Compound	Space group	Theory	Result
orthorhombic In4CuRhSc2	Amm2, orthorhombic	r2SCAN	average volume of scandium atoms by Bader partitioning 13.0 Å^3; average volume of rhodium atoms by Bader partitioning 23.2 Å^3; average volume of copper atoms by Bader partitioning 18.1 Å^3; average volume of indium atoms by Bader partitioning 23.0 Å^3
tetragonal Al8Cr4Ce	I4/mmm, tetragonal	r2SCAN	average volume of cerium atoms by Bader partitioning 21.1 Å^3; average volume of chromium atoms by Bader partitioning 16.5 Å^3; average volume of aluminum atoms by Bader partitioning 16.1 Å^3
orthorhombic Nb3TaHf	Cmcm, orthorhombic	r2SCAN	average volume of hafnium atoms by Bader partitioning 17.4 Å^3; average volume of tantalum atoms by Bader partitioning 19.1 Å^3; average volume of niobium atoms by Bader partitioning 19.2 Å^3
tetragonal Au4Cs6H	P4/mnc, tetragonal	r2SCAN	average volume of cesium atoms by Bader partitioning 41.8 Å^3; average volume of gold atoms by Bader partitioning 45.6 Å^3; average volume of hydrogen atoms by Bader partitioning 16.6 Å^3
hexagonal Li2O2 (dilithium peroxide)	P-62m, hexagonal	r2SCAN	average volume of lithium atoms by Bader partitioning 2.8 Å^3; average volume of oxygen atoms by Bader partitioning 13.2 Å^3
monoclinic Sn6P2Se3S	C2/m, monoclinic	r2SCAN+rVV10	average volume of tin atoms by Bader partitioning 21.7 Å^3; average volume of phosphorus atoms by Bader partitioning 24.8 Å^3; average volume of selenium atoms by Bader partitioning 28.4 Å^3; average volume of sulfur atoms by Bader partitioning 25.6 Å^3
monoclinic Sn6Mg5Ca	C2/m, monoclinic	r2SCAN	average volume of calcium atoms by Bader partitioning 15.0 Å^3; average volume of magnesium atoms by Bader partitioning 8.0 Å^3; average volume of tin atoms by Bader partitioning 41.0 Å^3
orthorhombic Ga4IrY	Cmcm, orthorhombic	r2SCAN	average volume of yttrium atoms by Bader partitioning 15.6 Å^3; average volume of iridium atoms by Bader partitioning 22.8 Å^3; average volume of gallium atoms by Bader partitioning 17.3 Å^3
A15 tantalum metal	-	r2SCAN	average volume of tantalum atoms by Bader partitioning 18.5 Å^3
tetragonal Cr2BaP2	I4/mmm, tetragonal	r2SCAN	average volume of barium atoms by Bader partitioning 26.0 Å^3; average volume of chromium atoms by Bader partitioning 12.5 Å^3; average volume of phosphorus atoms by Bader partitioning 25.9 Å^3
ScFe6Al6	Immm	r2SCAN	average volume of scandium atoms by Bader partitioning 11.2 Å^3; average volume of iron atoms by Bader partitioning 17.5 Å^3; average volume of aluminum atoms by Bader partitioning 10.4 Å^3
orthorhombic Zn9Ir2La3	Immm, orthorhombic	r2SCAN	average volume of lanthanum atoms by Bader partitioning 21.8 Å^3; average volume of iridium atoms by Bader partitioning 23.9 Å^3; average volume of zinc atoms by Bader partitioning 16.7 Å^3
NiIrO4	Cmmm	r2SCAN+U	average volume of nickel atoms by Bader partitioning 8.2 Å^3; average volume of iridium atoms by Bader partitioning 10.9 Å^3; average volume of oxygen atoms by Bader partitioning 10.8 Å^3
orthorhombic Fe2YSiC	Cmcm, orthorhombic	r2SCAN	average volume of yttrium atoms by Bader partitioning 13.4 Å^3; average volume of iron atoms by Bader partitioning 12.3 Å^3; average volume of silicon atoms by Bader partitioning 16.5 Å^3; average volume of carbon atoms by Bader partitioning 13.3 Å^3
orthorhombic RbH3Se2O6	P2_12_12_1, orthorhombic	r2SCAN	average volume of rubidium atoms by Bader partitioning 27.1 Å^3; average volume of hydrogen atoms by Bader partitioning 1.4 Å^3; average volume of selenium atoms by Bader partitioning 15.5 Å^3; average volume of oxygen atoms by Bader partitioning 17.2 Å^3
orthorhombic ThAg2Br6	Pnnm, orthorhombic	r2SCAN+rVV10	average volume of silver atoms by Bader partitioning 19.8 Å^3; average volume of thorium atoms by Bader partitioning 21.1 Å^3; average volume of bromine atoms by Bader partitioning 35.3 Å^3
triclinic Mn3(PO4)2 (manganese(II) orthophosphate)	P-1, triclinic	r2SCAN+U	average volume of manganese atoms by Bader partitioning 11.4 Å^3; average volume of phosphorus atoms by Bader partitioning 2.7 Å^3; average volume of oxygen atoms by Bader partitioning 14.7 Å^3
orthorhombic CrTiB2	Amm2, orthorhombic	r2SCAN	average volume of titanium atoms by Bader partitioning 8.4 Å^3; average volume of chromium atoms by Bader partitioning 10.2 Å^3; average volume of boron atoms by Bader partitioning 9.2 Å^3
Li3PbF7	Cm	r2SCAN	average volume of lithium atoms by Bader partitioning 3.2 Å^3; average volume of lead atoms by Bader partitioning 12.6 Å^3; average volume of fluorine atoms by Bader partitioning 14.6 Å^3
Sc4PdPt2Ag	R-3m	r2SCAN	average volume of scandium atoms by Bader partitioning 10.7 Å^3; average volume of palladium atoms by Bader partitioning 23.3 Å^3; average volume of platinum atoms by Bader partitioning 28.4 Å^3; average volume of silver atoms by Bader partitioning 22.6 Å^3
AcNiReO6	P312	r2SCAN+U	average volume of nickel atoms by Bader partitioning 8.7 Å^3; average volume of actinium atoms by Bader partitioning 22.6 Å^3; average volume of rhenium atoms by Bader partitioning 8.6 Å^3; average volume of oxygen atoms by Bader partitioning 14.1 Å^3
tetragonal RuFeO4	I4_1md, tetragonal	r2SCAN+U	average volume of iron atoms by Bader partitioning 7.5 Å^3; average volume of ruthenium atoms by Bader partitioning 9.8 Å^3; average volume of oxygen atoms by Bader partitioning 11.5 Å^3
triclinic C14H14Cu2I2N4	P-1, triclinic	r2SCAN+rVV10	average volume of copper atoms by Bader partitioning 14.0 Å^3; average volume of carbon atoms by Bader partitioning 9.7 Å^3; average volume of nitrogen atoms by Bader partitioning 12.8 Å^3; average volume of hydrogen atoms by Bader partitioning 6.2 Å^3; average volume of iodine atoms by Bader partitioning 48.3 Å^3
orthorhombic CoFe4	Fmmm, orthorhombic	r2SCAN	average volume of iron atoms by Bader partitioning 11.5 Å^3; average volume of cobalt atoms by Bader partitioning 11.6 Å^3
monoclinic C6H8Cl2N2Pt	P2/c, monoclinic	r2SCAN+rVV10	average volume of nitrogen atoms by Bader partitioning 11.0 Å^3; average volume of hydrogen atoms by Bader partitioning 5.2 Å^3; average volume of platinum atoms by Bader partitioning 19.0 Å^3; average volume of carbon atoms by Bader partitioning 10.6 Å^3; average volume of chlorine atoms by Bader partitioning 30.8 Å^3
orthorhombic Zn4IrCa	Pmma, orthorhombic	r2SCAN	average volume of calcium atoms by Bader partitioning 14.2 Å^3; average volume of iridium atoms by Bader partitioning 23.4 Å^3; average volume of zinc atoms by Bader partitioning 17.8 Å^3
monoclinic C16H17N5O2	Cc, monoclinic	r2SCAN+rVV10	average volume of carbon atoms by Bader partitioning 9.3 Å^3; average volume of hydrogen atoms by Bader partitioning 6.2 Å^3; average volume of oxygen atoms by Bader partitioning 18.0 Å^3; average volume of nitrogen atoms by Bader partitioning 12.5 Å^3
triclinic C16H12N2O6Zn	P-1, triclinic	r2SCAN+rVV10	average volume of nitrogen atoms by Bader partitioning 13.4 Å^3; average volume of hydrogen atoms by Bader partitioning 4.8 Å^3; average volume of zinc atoms by Bader partitioning 10.0 Å^3; average volume of carbon atoms by Bader partitioning 10.1 Å^3; average volume of oxygen atoms by Bader partitioning 17.5 Å^3
CuScSnSe3	P21/m	r2SCAN	average volume of copper atoms by Bader partitioning 13.7 Å^3; average volume of scandium atoms by Bader partitioning 10.9 Å^3; average volume of tin atoms by Bader partitioning 24.1 Å^3; average volume of selenium atoms by Bader partitioning 29.0 Å^3
orthorhombic RhZr2Si	Pmc2_1, orthorhombic	r2SCAN	average volume of zirconium atoms by Bader partitioning 14.6 Å^3; average volume of rhodium atoms by Bader partitioning 22.9 Å^3; average volume of silicon atoms by Bader partitioning 21.2 Å^3
CsAuP2S7	C2/c	r2SCAN+rVV10	average volume of cesium atoms by Bader partitioning 37.8 Å^3; average volume of gold atoms by Bader partitioning 21.0 Å^3; average volume of phosphorus atoms by Bader partitioning 10.1 Å^3; average volume of sulfur atoms by Bader partitioning 29.8 Å^3
Sc3AlC3	Pmma	r2SCAN	average volume of scandium atoms by Bader partitioning 11.0 Å^3; average volume of aluminum atoms by Bader partitioning 23.7 Å^3; average volume of carbon atoms by Bader partitioning 15.3 Å^3